rev-vdW-DF2//r²SCAN+rVV10 predicts that the removal of one surface atom as SiBr2(g) on initially clean Si(100)-p(2×2) with buckled dimers after adsorption of 13.5 Br atoms per nm² (simulation cell with a 1.18 nm² cross-section parallel to the surface) (remark: not checked against measurements; a rebuilt layer, which a real surface needn't reach; an upper bound) has a removal energy (at the easiest site found, with any ligands taken from the surface) of 1.47 eV.

RPBE//r²SCAN+rVV10 gives the removal of one surface atom as AlF3(g) on originally bare AlN(10-10) in which 6.5 N per nm² were replaced by 3 F apiece (simulation cell with a 0.93 nm² cross-section parallel to the surface) (remark: not checked against measurements; a rebuilt layer, which a real surface needn't reach; an upper bound) a removal energy (at the easiest site found, with any ligands taken from the surface) of 1.62 eV.

RPBE//r²SCAN+rVV10 gives the removal of one surface atom as Cu(g) on initially clean Cu(111) after adsorption of 9.1 S atoms per nm² (simulation cell with a 0.66 nm² cross-section parallel to the surface) (remark: not checked against measurements; a rebuilt layer, which a real surface needn't reach; an upper bound) a removal energy (at the easiest site found, with any ligands taken from the surface) of 2.96 eV.

r²SCAN+rVV10 predicts that the removal of one surface atom as H2O(g) on rearranged bare monoclinic HfO2(001) after adsorption of 2.8 HBr/nm² (simulation cell with a 1.05 nm² cross-section parallel to the surface) (remark: not checked against measurements; an upper bound) has a removal energy (at the easiest site found, with any ligands taken from the surface) of 1.91 eV.

rev-vdW-DF2//r²SCAN+rVV10 gives the removal of one surface atom as CH4(g) on 4H-SiC(0001), with one H on each top Si atom, after adsorbing 8.1 H per nm² (simulation cell with a 0.98 nm² cross-section parallel to the surface) (remark: not checked against measurements; a rebuilt layer, which a real surface needn't reach; an upper bound; on the hexagonally stacked one of this polytype's two terraces) a removal energy (at the easiest site found, with any ligands taken from the surface) of 3.07 eV.

RPBE//r²SCAN+rVV10 predicts that the removal of one surface atom as GaCl3(g) on OH-terminated β-Ga2O3(010) (5.8 terminal and 5.8 bridging groups per nm²) after exchange of 8.7 OH groups per nm² for chlorine (simulation cell with a 1.37 nm² cross-section parallel to the surface) (remark: not checked against measurements; a rebuilt layer, which a real surface needn't reach; an upper bound) has a removal energy (at the easiest site found, with any ligands taken from the surface) of 0.15 eV.

RPBE//r²SCAN+rVV10 predicts that the removal of one surface atom as AlF3(g) on reorganized amorphous Al2O3 surface with F after removal of 0.9 O/nm² and addition of 2 F in place of each (simulation cell with a 1.11 nm² cross-section parallel to the surface) (remark: not checked against measurements; an upper bound; one patch of a glass that a learned potential made) has a removal energy (at the easiest site found, with any ligands taken from the surface) of 3.06 eV.

r²SCAN+rVV10 gives the removal of one surface atom as GeO(g) on 2×1 dimer-reconstructed (100) face of Si0.5Ge0.5, with one H bonded to each dimer atom, once it has adsorbed 1.6 × 10¹⁴ O cm⁻² (simulation cell with a 1.23 nm² cross-section parallel to the surface) (remark: not checked against measurements; a rebuilt layer, which a real surface needn't reach; an upper bound; one random arrangement of the alloy) a removal energy (at the easiest site found, with any ligands taken from the surface) of 5.27 eV.

rev-vdW-DF2//r²SCAN+rVV10 gives the removal of one surface atom as H2O(g) on (111) surface of cubic bixbyite In2O3, initially clean, following adsorption of 10.1 HF nm⁻² (simulation cell with a 1.78 nm² cross-section parallel to the surface) (remark: not checked against measurements; a rebuilt layer, which a real surface needn't reach; an upper bound) a removal energy (at the easiest site found, with any ligands taken from the surface) of 0.91 eV.

HSE06//r²SCAN+rVV10 gives the removal of one surface atom as GaCl3(g) on OH-bearing a-InGaZnO4 + 5.2 HCl(ads)/nm² in a rearranged geometry (simulation cell with a 1.16 nm² cross-section parallel to the surface) (remark: not checked against measurements; a rebuilt layer, which a real surface needn't reach; an upper bound; one patch of a glass that a learned potential made) a removal energy (at the easiest site found, with any ligands taken from the surface) of 3.60 eV.

rev-vdW-DF2//r²SCAN+rVV10 gives the removal of one surface atom as MgCl2(g) on hydroxylated MgO(111) surface (13.1 bridging OH per nm²) after substitution of 9.8 OH per nm² with Cl (simulation cell with a 0.92 nm² cross-section parallel to the surface) (remark: not checked against measurements; a rebuilt layer, which a real surface needn't reach; an upper bound; this coverage is unstable against its neighbours, or a lower structure was missed) a removal energy (at the easiest site found, with any ligands taken from the surface) of 2.10 eV.

RPBE//r²SCAN+rVV10 gives the removal of one surface atom as W(g) on initially clean W(110) after adsorption of 21.2 H atoms per nm² (simulation cell with a 0.85 nm² cross-section parallel to the surface) (remark: not checked against measurements; an upper bound) a removal energy (at the easiest site found, with any ligands taken from the surface) of 8.15 eV.

rev-vdW-DF2//r²SCAN+rVV10 gives the removal of one surface atom as AlBr3(g) on initially clean Al(111) after adsorption of 3.6 Br atoms per nm² (simulation cell with a 0.83 nm² cross-section parallel to the surface) (remark: not checked against measurements; an upper bound) a removal energy (at the easiest site found, with any ligands taken from the surface) of 1.43 eV.

rev-vdW-DF2//r²SCAN+rVV10 gives the removal of one surface atom as Ir(g) on bare Ir(111) (0.76 nm² cell) (remark: not checked against measurements; an upper bound) a removal energy (at the easiest site found, with any ligands taken from the surface) of 9.35 eV.

r²SCAN+rVV10 gives the removal of one surface atom as SiBr4(g) on otherwise bare NiSi(010) slab (Pnma, with b the smallest lattice parameter) carrying 14.2 Br adatoms per nm² (simulation cell with a 1.13 nm² cross-section parallel to the surface) (remark: not checked against measurements; a rebuilt layer, which a real surface needn't reach; an upper bound; the starting surface has a lower form) a removal energy (at the easiest site found, with any ligands taken from the surface) of 0.10 eV.

r²SCAN+rVV10 predicts that the removal of one surface atom as ZnF2(g) on rearranged form of fluorinated wurtzite ZnO(10-10), with F, after replacing 4.5 O per nm² by 2 F each (1.34 nm² cell) (remark: not checked against measurements; a rebuilt layer, which a real surface needn't reach; an upper bound) has a removal energy (at the easiest site found, with any ligands taken from the surface) of 3.81 eV.

RPBE//r²SCAN+rVV10 predicts that the removal of one surface atom as Ru(g) on initially unpassivated RuAl(110) with oxygen adsorbed to an areal density of 16.0 atoms/nm² (simulation cell with a 1.00 nm² cross-section parallel to the surface) (remark: not checked against measurements; a rebuilt layer, which a real surface needn't reach; an upper bound; r2SCAN+rVV10's magnetism here may be an artefact) has a removal energy (at the easiest site found, with any ligands taken from the surface) of 5.23 eV.

RPBE//r²SCAN+rVV10 gives the removal of one surface atom as RuCl3(g) on initially clean Ru(0001) after adsorption of 4.0 Cl atoms per nm² (simulation cell with a 0.76 nm² cross-section parallel to the surface) (remark: not checked against measurements; an upper bound) a removal energy (at the easiest site found, with any ligands taken from the surface) of 6.99 eV.

r²SCAN+rVV10 gives the removal of one surface atom as Ti(g) on originally bare TiN(100) in which 5.6 N per nm² were replaced by 2 O apiece (simulation cell with a 0.71 nm² cross-section parallel to the surface) (remark: not checked against measurements; a rebuilt layer, which a real surface needn't reach; an upper bound) a removal energy (at the easiest site found, with any ligands taken from the surface) of 7.54 eV.

rev-vdW-DF2//r²SCAN+rVV10 predicts that the removal of one surface atom as H2O(g) on hydroxylated anatase TiO2(001) with 4.7 terminal OH/nm² after adsorption of 0.8 HF/nm² (simulation cell with a 1.28 nm² cross-section parallel to the surface) (remark: not checked against measurements; a rebuilt layer, which a real surface needn't reach; an upper bound) has a removal energy (at the easiest site found, with any ligands taken from the surface) of 0.73 eV.

r²SCAN+rVV10 predicts that the removal of one surface atom as Ni(g) on initially clean Ni(111) after adsorption of 6.4 H atoms per nm² (simulation cell with a 0.62 nm² cross-section parallel to the surface) (remark: not checked against measurements; an upper bound) has a removal energy (at the easiest site found, with any ligands taken from the surface) of 6.11 eV.

r²SCAN+rVV10 gives the removal of one surface atom as GeF(g) on initially bare Ge(100), with buckled dimers (p(2×2)), after adsorbing 0.8 HF per nm² (1.28 nm² cell) (remark: not checked against measurements; an upper bound) a removal energy (at the easiest site found, with any ligands taken from the surface) of 4.61 eV.

rev-vdW-DF2//r²SCAN+rVV10 gives the removal of one surface atom as PdCl2(g) on initially clean Pd(110) after adsorption of 7.0 Cl atoms per nm² (simulation cell with a 0.86 nm² cross-section parallel to the surface) (remark: not checked against measurements; an upper bound; its electronic state is in doubt; r2SCAN+rVV10's magnetism here may be an artefact) a removal energy (at the easiest site found, with any ligands taken from the surface) of 4.22 eV.

r²SCAN+rVV10 predicts that the removal of one surface atom as Ag(g) on initially clean Ag(100) after adsorption of 0.8 Br atoms per nm² (simulation cell with a 1.33 nm² cross-section parallel to the surface) (remark: not checked against measurements; an upper bound) has a removal energy (at the easiest site found, with any ligands taken from the surface) of 3.58 eV.

rev-vdW-DF2//r²SCAN+rVV10 predicts that the removal of one surface atom as Ni(g) on initially bare NiAl(110), after adsorbing 17.3 Br per nm² (0.92 nm² cell) (remark: not checked against measurements; a rebuilt layer, which a real surface needn't reach; an upper bound) has a removal energy (at the easiest site found, with any ligands taken from the surface) of 4.11 eV.

RPBE//r²SCAN+rVV10 gives the removal of one surface atom as Pt(g) on initially clean Pt(110) after adsorption of 4.6 Cl atoms per nm² (simulation cell with a 0.87 nm² cross-section parallel to the surface) (remark: not checked against measurements; an upper bound) a removal energy (at the easiest site found, with any ligands taken from the surface) of 4.77 eV.

rev-vdW-DF2//r²SCAN+rVV10 predicts that the removal of one surface atom as Rh(g) on initially clean Rh(111) after adsorption of 12.1 H atoms per nm² (simulation cell with a 0.75 nm² cross-section parallel to the surface) (remark: not checked against measurements; an upper bound; its electronic state is in doubt; r2SCAN+rVV10's magnetism here may be an artefact) has a removal energy (at the easiest site found, with any ligands taken from the surface) of 7.27 eV.

rev-vdW-DF2//r²SCAN+rVV10 gives the removal of one surface atom as H2O(g) on hydroxylated rutile SnO2(110), with 4.7 terminal OH and 4.7 bridging OH per nm², after adsorbing 6.2 HCl per nm² (simulation cell with a 1.29 nm² cross-section parallel to the surface) (remark: not checked against measurements; an upper bound; sensitive to the slab's thickness) a removal energy (at the easiest site found, with any ligands taken from the surface) of 1.06 eV.

HSE06//r²SCAN+rVV10 predicts that the removal of one surface atom as H2O(g) on initially bare α-quartz SiO2(0001), closed by siloxane bridges, after adsorbing 2.8 HCl per nm² (1.44 nm² cell) (remark: not checked against measurements; a rebuilt layer, which a real surface needn't reach; an upper bound) has a removal energy (at the easiest site found, with any ligands taken from the surface) of 1.20 eV.

RPBE//r²SCAN+rVV10 gives the removal of one surface atom as LaCl3(g) on restructured hexagonal La2O3(0001) surface, hydroxylated with OH groups, onto which 5.0 HCl per nm² have been adsorbed (simulation cell with a 1.20 nm² cross-section parallel to the surface) (remark: not checked against measurements; a rebuilt layer, which a real surface needn't reach; an upper bound) a removal energy (at the easiest site found, with any ligands taken from the surface) of 2.05 eV.

r²SCAN+rVV10 gives the removal of one surface atom as H2O(g) on initially bare monoclinic ZrO2(-111), after adsorbing 1.5 HF per nm² (1.33 nm² cell) (remark: not checked against measurements; an upper bound) a removal energy (at the easiest site found, with any ligands taken from the surface) of 2.16 eV.